trigonal MgSiNSb [P3m1], under uniaxial strain of -2% in the [0001] direction | revPBE | lowest zone-center optical phonon frequency (negative if imaginary) 123.2 cm-1
tetragonal In$_2$AlNAs$_2$ [I$\bar{4}$m2] | PBE | lowest zone-center optical phonon frequency (negative if imaginary) 64.92 cm-1
rhombohedral ordered CoGe$_{0.25}$Si$_{0.75}$ [R3] | GFN1-xTB (tight binding) | lowest zone-center optical phonon frequency (negative if imaginary) 144.5 cm-1
Sc4Sb2O [I4/mmm] | MACE-MPA-0 (machine-learned potential) | lowest zone-center optical phonon frequency (negative if imaginary) 68.26 cm-1
triclinic TeSe$_5$ [P1], under uniaxial strain of -3% in the [001] direction | PBEsol | lowest zone-center optical phonon frequency (negative if imaginary) 56.41 cm-1
α-quartz silica, under uniaxial strain of +1% in the [1$\bar{1}$00] direction | PBE | lowest zone-center optical phonon frequency (negative if imaginary) 108.6 cm-1
orthorhombic B$_4$N$_3$P [Imm2] | GFN1-xTB (tight binding) | lowest zone-center optical phonon frequency (negative if imaginary) -319.3 cm-1
rhombohedral Lu$_4$IrAuAg$_2$ [R$\bar{3}$m] | PET-OMAD-S (machine-learned potential) | lowest zone-center optical phonon frequency (negative if imaginary) 50.03 cm-1
MgZn2O3 [I-4m2], +1.2% biaxial strain in the (001) plane | vdW-DF-C09 | lowest zone-center optical phonon frequency (negative if imaginary) 104.7 cm-1
tetragonal yttrium oxyiodide [P4/nmm], cell parameters taken from BiOI | PBE+D3(BJ) | lowest zone-center optical phonon frequency (negative if imaginary) 47.35 cm-1 | mean clamped-ion dielectric constant 4.793 | n$_∞$ (orientational average) 2.189 | birefringence (n$_e$ − n$_o$) -0.209
fluorite-type cobalt disilicide [Fm$\bar{3}$m], (001) in-plane biaxial strain of -1.5% | PBEsol | lowest zone-center optical phonon frequency (negative if imaginary) 328.5 cm-1
orthorhombic Ti$_2$NbWCo$_8$ [Pmm2] | SevenNet-l3i5 (machine-learned potential) | lowest zone-center optical phonon frequency (negative if imaginary) 11.08 cm-1
orthorhombic ordered W$_{0.5}$Mo$_{0.5}$Te$_2$ [Pmma] | optB88-vdW | lowest zone-center optical phonon frequency (negative if imaginary) 18.40 cm-1
orthorhombic KNaS [Pnma] | PBEsol | lowest zone-center optical phonon frequency (negative if imaginary) 79.21 cm-1 | mean clamped-ion dielectric constant 3.688 | n$_∞$ (orientational average) 1.920
rutile TiO2 [P42/mnm], +0.5% biaxial strain in the (001) plane | revPBE | lowest zone-center optical phonon frequency (negative if imaginary) -148.1 cm-1 | mean clamped-ion dielectric constant 7.781 | n$_∞$ (orientational average) 2.789; vs measured: unstrained TiO2 (rutile, P42/mnm): electronic permittivity = 7.37 (weighted mean over directions), refractive index = 2.616 (at 589 nm, lower of two principal indices)
AuInSe2, sheet | PET-OMAD-S (machine-learned potential) | lowest zone-center optical phonon frequency (negative if imaginary) 20.21 cm-1
rhombohedral ordered Mg$_3$P$_{1.5}$As$_{0.5}$ [R$\bar{3}$m] | PBEsol | lowest zone-center optical phonon frequency (negative if imaginary) -50.93 cm-1
orthorhombic Pb$_3$ZrTi$_2$O$_9$ [Cmm2], at 7.5 GPa | PET-OMAD-S (machine-learned potential) | lowest zone-center optical phonon frequency (negative if imaginary) -33.23 cm-1
hexagonal strontium hydride chloride [P6$_3$/mmc] | PBE | lowest zone-center optical phonon frequency (negative if imaginary) 76.54 cm-1
trigonal ordered Si$_{0.5}$Ge$_{0.5}$ [P3m1] | Tersoff (force field) | lowest zone-center optical phonon frequency (negative if imaginary) 99.09 cm-1
tetragonal HfCrFe$_2$ [P4/mmm], uniaxial strain ∥ [001]: -3.6%, transverse dimensions constant | PET-MAD-S 1.6 (machine-learned potential) | lowest zone-center optical phonon frequency (negative if imaginary) 96.10 cm-1
orthorhombic CuFeNi$_6$ [Cmmm] | SevenNet-0 (machine-learned potential) | lowest zone-center optical phonon frequency (negative if imaginary) 106.4 cm-1
PbCO3 [R3m] | PBE | lowest zone-center optical phonon frequency (negative if imaginary) 52.85 cm-1
orthorhombic Al$_3$PAs$_2$ [Imm2], under uniaxial strain of +1% in the [010] direction | PBEsol | lowest zone-center optical phonon frequency (negative if imaginary) 93.00 cm-1 | mean clamped-ion dielectric constant 9.121 | n$_∞$ (orientational average) 3.020
tetragonal tungsten disilicide, -1.5% biaxial (001) strain at constant perpendicular cell length | PBEsol | lowest zone-center optical phonon frequency (negative if imaginary) 281.3 cm-1
tetragonal Zr$_2$Ge$_2$PBr [P4mm] | PET-MAD-S 1.6 (machine-learned potential) | lowest zone-center optical phonon frequency (negative if imaginary) 110.8 cm-1
antifluorite sodium sulfide [Fm$\bar{3}$m], (001) in-plane biaxial strain of +0.8% | LDA | lowest zone-center optical phonon frequency (negative if imaginary) 193.1 cm-1
tetragonal ordered Ga$_{0.2}$Sc$_{0.8}$N [I4/m] | PET-OMat-S (machine-learned potential) | lowest zone-center optical phonon frequency (negative if imaginary) 61.28 cm-1
monoclinic InGa$_2$AlSb$_4$ [Cm] | PET-OMat-S (machine-learned potential) | lowest zone-center optical phonon frequency (negative if imaginary) 35.00 cm-1
orthorhombic Pb$_2$TiSnO$_6$ [Pmm2] | SevenNet-l3i5 (machine-learned potential) | lowest zone-center optical phonon frequency (negative if imaginary) -64.72 cm-1
Zn2STe [R3m] | RPBE | lowest zone-center optical phonon frequency (negative if imaginary) 61.96 cm-1
rhombohedral CaZnO$_2$ [R$\bar{3}$m] | PBEsol | lowest zone-center optical phonon frequency (negative if imaginary) 88.71 cm-1